Simulation summary

tetragonal Ga₅InFe₂Lu₈ (I4/mmm); r2SCAN+rVV10; volume 20 Å^3/atom
Ag5PO4Te (P4/nmm); r2SCAN; volume 16 Å^3/atom
tetragonal Cu₄Zr₆LuY (I4mm); HSE06; volume 20 Å^3/atom
WAu3 (Pmmn), -0.75% uniaxial strain along [010]; HSE12; volume 17 Å^3/atom